## bare RuAl(110), surface Ru atom (bonded to 6 Al and 4 Ru, and to O of the adsorbate; 0.1 Å above the adsorbate-free surface's top heavy atom) beside intact adsorbed SiMe3(OMe), coverage 1.00 per nm²
r2SCAN ΔSCF on r2SCAN+rVV10 geometries results
remark: its lab check passed, but had no case like this; at best metastable, as a reacted form is lower
Ru 3d5/2 core-level shift with respect to the substrate line: 0.08 eV
ΔBE_initial(Ru 3d5/2) vs. substrate peak: 0.22 eV
Ru 3d5/2 final-state shift vs. the substrate line: -0.14 eV